Computed values

| crystal | space group | system | theory | remark | result |
|---|---|---|---|---|---|
| hexagonal Ga₂NP | P6̄m2, #187 | - | PBE+D3(BJ) | doubtful | average DOS within approximately ±0.2 eV of the Fermi level 0.071 states/eV per atom |
| tetragonal Ir₂Pd | I4/mmm, #139 | ε_biax = -0.8% in the (001) plane | GGA-PBEsol | - | average DOS within approximately ±0.2 eV of the Fermi level 1.248 states/eV per atom; average vF 4.138 10⁵ m/s; energy relative to the unstrained structure 2.809 meV/atom; direction-averaged in-plane stress σip (positive for tension) -3.956 GPa |
| rock-salt CHf | - | - | MS2 | - | average DOS within approximately ±0.2 eV of the Fermi level 0.131 states/eV per atom |
| hexagonal MnTe | P6₃/mmc, #194 | - | PW91 | doubtful | average DOS within approximately ±0.2 eV of the Fermi level 0.314 states/eV per atom |
| rock-salt NTi | - | - | WC | - | average DOS within approximately ±0.2 eV of the Fermi level 0.402 states/eV per atom; average vF 7.308 10⁵ m/s |
| Pt6AgIn | P4/mmm | +1% biaxial strain in the (110) plane | GGA-PBEsol | - | average DOS within approximately ±0.2 eV of the Fermi level 0.893 states/eV per atom; energy relative to the unstrained structure 2.911 meV/atom; direction-averaged in-plane stress σip (positive for tension) 3.092 GPa |
| hexagonal CuGaS₂ | P6̄m2, #187 | - | PBE+D3(BJ) | - | average DOS within approximately ±0.2 eV of the Fermi level 0.348 states/eV per atom; degree of spin polarisation around EF 18.27 %; largest atomic spin magnetic moment 0.229 μB |
| orthorhombic Mo₂Ta₃W | Amm2, #38 | ε_[010] = -1.5%, uniaxial | r²SCAN | - | average DOS within approximately ±0.2 eV of the Fermi level 0.699 states/eV per atom; energy relative to the unstrained structure 2.904 meV/atom; uniaxial normal stress (compression negative) -3.228 GPa |
| cubic GeRh | Pm3̄m, #221 | sheared by +2.25% between the [110] and [001] axes | PW91 | - | average DOS within approximately ±0.2 eV of the Fermi level 1.197 states/eV per atom; average vF 3.345 10⁵ m/s; energy relative to the unstrained structure 0.769 meV/atom; shearing stress (τ) 0.786 GPa |
| Se₃TeVW | - | sheet | GGA-PBE | - | average DOS within approximately ±0.2 eV of the Fermi level 0.438 states/eV per atom; degree of spin polarisation around EF -16.14 %; largest atomic spin magnetic moment 0.669 μB |
| trigonal AlIn₂N₂Sb | P3m1, #156 | - | PBE+D3(BJ) | doubtful | average DOS within approximately ±0.2 eV of the Fermi level 0.244 states/eV per atom |
| tetragonal B₂Ni₂SiY | I4/mmm, #139 | - | rSCAN | - | average DOS within approximately ±0.2 eV of the Fermi level 0.312 states/eV per atom |
| trigonal Os₂Se₃Te | P3m1, #156 | - | GGA-PBE | - | average DOS within approximately ±0.2 eV of the Fermi level 0.731 states/eV per atom |
| hexagonal PPbSr | P6̄m2, #187 | at a pressure of 2 GPa | PBEsol+D3(BJ) | - | average DOS within approximately ±0.2 eV of the Fermi level 0.357 states/eV per atom; average vF 6.378 10⁵ m/s |
| Ni3Pd | Pmmn | - | GGA-PBE | doubtful | average DOS within approximately ±0.2 eV of the Fermi level 2.027 states/eV per atom |
| SnGe | R-3m | - | LAK | doubtful | average DOS within approximately ±0.2 eV of the Fermi level 0.011 states/eV per atom |